Simulation summary

Crystal & Space group & Theory & ΔE$_f$ [eV per atom] \\
\hline
V$_2$Be$_2$CN$_2$ & P$\bar{3}$m1, trigonal & r2SCAN+rVV10 & -0.94 \\